indium gallium zinc oxide [R3m, #160], As_Zn, ordered model, charge +3, no free-carrier scattering, 1e20 defects/cm³; r2SCAN + T-matrix and Boltzmann transport (remark: this method missed its lab check on dopants that give free carriers; the real, disordered material conducts heat much less well); mode-averaged phonon scattering rate at 0.5 THz due solely to defect-induced mass disorder: 0.00011 ns⁻¹; mode-averaged phonon scattering rate at 1 THz due solely to defect-induced mass disorder: 0.0019 ns⁻¹; mode-averaged phonon scattering rate at 1.5 THz due solely to defect-induced mass disorder: 0.012 ns⁻¹; mode-averaged phonon scattering rate at 2 THz due solely to defect-induced mass disorder: 0.053 ns⁻¹; mode-averaged phonon scattering rate at 3 THz due solely to defect-induced mass disorder: 0.85 ns⁻¹; mode-averaged phonon scattering rate at 4 THz due solely to defect-induced mass disorder: 3.0 ns⁻¹
gallium arsenide, Pb_Ga, charge +1, no free-carrier scattering, 1e20 defects/cm³; PBEsol (partly with r2SCAN force constants) + T-matrix and Boltzmann transport (remark: the same calculation in r2SCAN missed its lab check on dopants that give free carriers; from a small supercell, whose images affect the defect strongly); mode-averaged phonon scattering rate at 0.5 THz due solely to defect-induced mass disorder: 0.060 ns⁻¹; mode-averaged phonon scattering rate at 1 THz due solely to defect-induced mass disorder: 2.0 ns⁻¹; mode-averaged phonon scattering rate at 1.5 THz due solely to defect-induced mass disorder: 69 ns⁻¹; mode-averaged phonon scattering rate at 2 THz due solely to defect-induced mass disorder: 39 ns⁻¹; mode-averaged phonon scattering rate at 3 THz due solely to defect-induced mass disorder: 24 ns⁻¹; mode-averaged phonon scattering rate at 4 THz due solely to defect-induced mass disorder: 16 ns⁻¹
β-silicon carbide, Cl_C, charge +3, no free-carrier scattering, 1e20 defects/cm³; HSE06 (partly with r2SCAN force constants) + T-matrix and Boltzmann transport (remark: the same calculation in r2SCAN missed its lab check on dopants that give free carriers; from a small supercell, whose images affect the defect strongly); mode-averaged phonon scattering rate at 2 THz due solely to defect-induced mass disorder: 0.048 ns⁻¹; mode-averaged phonon scattering rate at 3 THz due solely to defect-induced mass disorder: 0.27 ns⁻¹; mode-averaged phonon scattering rate at 4 THz due solely to defect-induced mass disorder: 1.0 ns⁻¹; mode-averaged phonon scattering rate at 6 THz due solely to defect-induced mass disorder: 8.7 ns⁻¹; mode-averaged phonon scattering rate at 8 THz due solely to defect-induced mass disorder: 44 ns⁻¹; mode-averaged phonon scattering rate at 12 THz due solely to defect-induced mass disorder: 22 ns⁻¹
zinc blende Ge0.5Si0.5, O_Ge, ordered model, neutral, O relaxed off the site, like an interstitial beside a vacancy, 1e20 defects/cm³; HSE06 (partly with r2SCAN force constants) + T-matrix and Boltzmann transport (remark: the same calculation in r2SCAN missed its lab check; from a small supercell, whose images affect the defect strongly; the real, disordered material conducts heat much less well); mode-averaged phonon scattering rate at 0.5 THz due solely to defect-induced mass disorder: 0.0056 ns⁻¹; mode-averaged phonon scattering rate at 1 THz due solely to defect-induced mass disorder: 0.089 ns⁻¹; mode-averaged phonon scattering rate at 1.5 THz due solely to defect-induced mass disorder: 0.46 ns⁻¹; mode-averaged phonon scattering rate at 2 THz due solely to defect-induced mass disorder: 1.5 ns⁻¹; mode-averaged phonon scattering rate at 3 THz due solely to defect-induced mass disorder: 13 ns⁻¹; mode-averaged phonon scattering rate at 4 THz due solely to defect-induced mass disorder: 53 ns⁻¹
zinc blende boron nitride, Sb_B, neutral, 1e20 defects/cm³; HSE06 (partly with r2SCAN force constants) + T-matrix and Boltzmann transport (remark: the same calculation in r2SCAN missed its lab check; from a small supercell, whose images affect the defect strongly); mode-averaged phonon scattering rate at 3 THz due solely to defect-induced mass disorder: 2.6 ns⁻¹; mode-averaged phonon scattering rate at 4 THz due solely to defect-induced mass disorder: 13 ns⁻¹; mode-averaged phonon scattering rate at 6 THz due solely to defect-induced mass disorder: 560 ns⁻¹; mode-averaged phonon scattering rate at 8 THz due solely to defect-induced mass disorder: 280 ns⁻¹; mode-averaged phonon scattering rate at 12 THz due solely to defect-induced mass disorder: 69 ns⁻¹; mode-averaged phonon scattering rate at 16 THz due solely to defect-induced mass disorder: 58 ns⁻¹
wurtzite beryllium oxide [P63mc, #186], Si_Be, neutral, 1e20 defects/cm³; HSE06 (partly with r2SCAN force constants) + T-matrix and Boltzmann transport (remark: the same calculation in r2SCAN missed its lab check); mode-averaged phonon scattering rate at 3 THz due solely to defect-induced mass disorder: 0.24 ns⁻¹; mode-averaged phonon scattering rate at 4 THz due solely to defect-induced mass disorder: 0.89 ns⁻¹; mode-averaged phonon scattering rate at 6 THz due solely to defect-induced mass disorder: 7.4 ns⁻¹; mode-averaged phonon scattering rate at 8 THz due solely to defect-induced mass disorder: 51 ns⁻¹; mode-averaged phonon scattering rate at 12 THz due solely to defect-induced mass disorder: 51 ns⁻¹; mode-averaged phonon scattering rate at 16 THz due solely to defect-induced mass disorder: 74 ns⁻¹
cubic indium oxide, Zr_In, C2-symmetric In site, charge +1, no free-carrier scattering, 1e20 defects/cm³; PBEsol (partly with r2SCAN force constants) + T-matrix and Boltzmann transport (remark: the same calculation in r2SCAN missed its lab check on dopants that give free carriers); mode-averaged phonon scattering rate at 0.5 THz due solely to defect-induced mass disorder: 0.00072 ns⁻¹; mode-averaged phonon scattering rate at 1 THz due solely to defect-induced mass disorder: 0.011 ns⁻¹; mode-averaged phonon scattering rate at 1.5 THz due solely to defect-induced mass disorder: 0.060 ns⁻¹; mode-averaged phonon scattering rate at 2 THz due solely to defect-induced mass disorder: 0.21 ns⁻¹; mode-averaged phonon scattering rate at 3 THz due solely to defect-induced mass disorder: 1.4 ns⁻¹; mode-averaged phonon scattering rate at 4 THz due solely to defect-induced mass disorder: 5.1 ns⁻¹
wurtzite AlN [P63mc], Gd on Al's site, neutral, 1e20 defects/cm³; r2SCAN + T-matrix and Boltzmann transport (remark: this method missed its lab check); mode-averaged phonon scattering rate at 2 THz due solely to defect-induced mass disorder: 4.4 ns⁻¹; mode-averaged phonon scattering rate at 3 THz due solely to defect-induced mass disorder: 56 ns⁻¹; mode-averaged phonon scattering rate at 4 THz due solely to defect-induced mass disorder: 490 ns⁻¹; mode-averaged phonon scattering rate at 6 THz due solely to defect-induced mass disorder: 100 ns⁻¹; mode-averaged phonon scattering rate at 8 THz due solely to defect-induced mass disorder: 57 ns⁻¹; mode-averaged phonon scattering rate at 12 THz due solely to defect-induced mass disorder: 74 ns⁻¹
carbon [Fd-3m, #227], Au_C, charge -1, 2 unpaired electrons, no free-carrier scattering, 1e20 defects/cm³; r2SCAN + T-matrix and Boltzmann transport (remark: this method missed its lab check on dopants that give free carriers; leaves out scattering by the defect's spin or reorientation; rough, as its spin state depends on the k-points); mode-averaged phonon scattering rate at 4 THz due solely to defect-induced mass disorder: 34 ns⁻¹; mode-averaged phonon scattering rate at 6 THz due solely to defect-induced mass disorder: 1600 ns⁻¹; mode-averaged phonon scattering rate at 8 THz due solely to defect-induced mass disorder: 210 ns⁻¹; mode-averaged phonon scattering rate at 12 THz due solely to defect-induced mass disorder: 72 ns⁻¹; mode-averaged phonon scattering rate at 16 THz due solely to defect-induced mass disorder: 53 ns⁻¹; mode-averaged phonon scattering rate at 24 THz due solely to defect-induced mass disorder: 76 ns⁻¹
β-silicon nitride [P63/m, #176], H_N, 2c (on the threefold axis) N site, neutral, H relaxed off the site, 1e20 defects/cm³; PBEsol (partly with r2SCAN force constants) + T-matrix and Boltzmann transport (remark: the same calculation in r2SCAN missed its lab check; this method makes the pure crystal's conductivity far too high; rough, as an atom is too loosely held to be harmonic); mode-averaged phonon scattering rate at 2 THz due solely to defect-induced mass disorder: 0.031 ns⁻¹; mode-averaged phonon scattering rate at 3 THz due solely to defect-induced mass disorder: 0.19 ns⁻¹; mode-averaged phonon scattering rate at 4 THz due solely to defect-induced mass disorder: 0.36 ns⁻¹; mode-averaged phonon scattering rate at 6 THz due solely to defect-induced mass disorder: 2.2 ns⁻¹; mode-averaged phonon scattering rate at 8 THz due solely to defect-induced mass disorder: 11 ns⁻¹; mode-averaged phonon scattering rate at 12 THz due solely to defect-induced mass disorder: 25 ns⁻¹
aluminum arsenide, Ga_Al, neutral, 1e20 defects/cm³; PBEsol (partly with r2SCAN force constants) + T-matrix and Boltzmann transport (remark: the same calculation in r2SCAN missed its lab check); mode-averaged phonon scattering rate at 0.5 THz due solely to defect-induced mass disorder: 0.0067 ns⁻¹; mode-averaged phonon scattering rate at 1 THz due solely to defect-induced mass disorder: 0.14 ns⁻¹; mode-averaged phonon scattering rate at 1.5 THz due solely to defect-induced mass disorder: 1.2 ns⁻¹; mode-averaged phonon scattering rate at 2 THz due solely to defect-induced mass disorder: 11 ns⁻¹; mode-averaged phonon scattering rate at 3 THz due solely to defect-induced mass disorder: 15 ns⁻¹; mode-averaged phonon scattering rate at 4 THz due solely to defect-induced mass disorder: 12 ns⁻¹
zinc blende boron phosphide, F_P, neutral, F relaxed off the site, 1e20 defects/cm³; r2SCAN + T-matrix and Boltzmann transport (remark: this method missed its lab check); mode-averaged phonon scattering rate at 1.5 THz due solely to defect-induced mass disorder: 0.0050 ns⁻¹; mode-averaged phonon scattering rate at 2 THz due solely to defect-induced mass disorder: 0.016 ns⁻¹; mode-averaged phonon scattering rate at 3 THz due solely to defect-induced mass disorder: 0.083 ns⁻¹; mode-averaged phonon scattering rate at 4 THz due solely to defect-induced mass disorder: 0.28 ns⁻¹; mode-averaged phonon scattering rate at 6 THz due solely to defect-induced mass disorder: 1.8 ns⁻¹; mode-averaged phonon scattering rate at 8 THz due solely to defect-induced mass disorder: 8.9 ns⁻¹